Computed values

Compound & Space group & System & Functional & Remark & Surface formation energy [J m⁻²] \\
\hline
SrCuGaN(100) surface & P4/nmm & 3.7 Å thick & PET-OMat-S (machine-learned potential) & - & 0.74 \\
CaZnO$_{2}$(10-10) surface & P3$_{1}$21 & 11.0 Å thick & hybrid DFT (HSE06) & - & 0.99 \\
MnFe$_{2}$Al$_{3}$(101) surface & P4/mmm & 5.4 Å thick & hybrid DFT (HSE06) & doubtful: it includes the strain energy of another functional's geometry & 1.20 \\
Ti$_{6}$PtTe$_{2}$(10-10) surface & P-62m & 18.7 Å thick & PET-MAD-S 1.6 (machine-learned potential) & - & 1.31 \\
ordered Cd$_{0.8}$Zn$_{0.2}$S(11-20) surface & R3m & 4.0 Å thick & PET-OMat-S+D3(BJ) (machine-learned potential) & - & 0.47 \\
LaYAgCu & F-43m & (110) surface, 7.6 Å film & hybrid DFT (HSE06) & doubtful: it includes the strain energy of another functional's geometry & 0.93 \\
MgY$_{2}$Ag(110) surface & P4/mmm & 5.2 Å thick & hybrid DFT (HSE06) & doubtful: it includes the strain energy of another functional's geometry & 1.02 \\
ZrCuSi & Pnma & (001) surface, 14.4 Å film & vdW-DF3-opt2 & doubtful: it includes the strain energy of another functional's geometry & 2.53 \\
SrRhGa(100) surface & P4/nmm & 4.4 Å thick & hybrid DFT (HSE06) & doubtful: it includes the strain energy of another functional's geometry & 0.95 \\
rock-salt KBr & Fm-3m & (001) surface, 16.4 Å film & DFT (r2SCAN) & - & 0.13 \\
Rh2B & Pnnm & (001) surface, 6.3 Å film & PET-MAD-S 1.6 (machine-learned potential) & - & 2.67 \\
Al5P2AsSb2 & Imm2 & (100) surface, 6.1 Å film & HISS+SOC & doubtful: it includes the strain energy of another functional's geometry & 0.86 \\
Sr$_{2}$CuGa(11-20) surface & R3m & 4.3 Å thick & hybrid DFT (HSE06) & doubtful: it includes the strain energy of another functional's geometry & 0.60 \\
NiCu(10-10) surface & P6$_{3}$/mmc & 4.3 Å thick & EAM (force field) & - & 2.74 \\
Cd2Zn3S2Se3 & Imm2 & (100) surface, 6.0 Å film & hybrid DFT (HSE06) & - & 0.39 \\
Mg$_{5}$Ni(110) surface & P4/mmm & 6.6 Å thick & DFT (r2SCAN) & - & 0.94 \\
Ru$_{2}$PtAl$_{3}$(101) surface & P4/mmm & 8.6 Å thick & r2SCAN+SOC & doubtful: it includes the strain energy of another functional's geometry & 2.59 \\
SrCa$_{2}$Al(110) surface & P4/mmm & 5.3 Å thick & DFT (r2SCAN) & - & 0.51 \\
Ta$_{5}$Ru$_{6}$Pt(010) surface & Immm & 10.2 Å thick & MACE-MPA-0 (machine-learned potential) & - & 2.30 \\
Au$_{3}$GeSb(010) surface & P-1 & 18.7 Å thick & DFT (r2SCAN) & doubtful & 0.42 \\
Ti2Fe & I4/mmm & (110) surface, 8.3 Å film & DFT (PBEsol) & - & 2.11 \\
MgAcReO$_{6}$(11-20) surface & P312 & 7.9 Å thick & SevenNet-0 (machine-learned potential) & - & 0.69 \\
AuSn$_{4}$Sb(001) surface & C2/c & 8.8 Å thick & PET-OMAD-S (machine-learned potential) & - & 0.38 \\
Hf$_{2}$NiC(110) surface & Cmcm & 9.8 Å thick & HISS & doubtful: it includes the strain energy of another functional's geometry & 2.83 \\
Y$_{2}$GaTe(11-20) surface & R-3m & 10.1 Å thick & rev-vdW-DF2 & doubtful: it includes the strain energy of another functional's geometry & 1.17 \\
Zr$_{2}$O(001) surface & Pnnm & 9.6 Å thick & HSEsol & doubtful: it includes the strain energy of another functional's geometry & 2.02 \\
NbFeIrAl & F-43m & (110) surface, 6.4 Å film & PET-OMat-S (machine-learned potential) & - & 2.03 \\
magnesium boron nitride(110) surface & P4/mmm & 8.7 Å thick & hybrid DFT (HSE06) & - & 0.76 \\
CaMg$_{5}$Se$_{6}$(010) surface & C2/m & 5.9 Å thick & DFT (r2SCAN) & - & 1.01 \\
CoPt$_{2}$Ni$_{3}$(10-10) surface & P-3m1 & 6.8 Å thick & HSE12s & doubtful: it includes the strain energy of another functional's geometry & 1.64 \\
ZrCu2Si2 & I4/mmm & (100) surface, 7.4 Å film & r2SCAN+SOC & doubtful: it includes the strain energy of another functional's geometry & 1.91 \\
Pd$_{3}$Ni(0001) surface & P6$_{3}$/mmc & 6.6 Å thick & DFT-LDA & doubtful: it includes the strain energy of another functional's geometry & 2.04 \\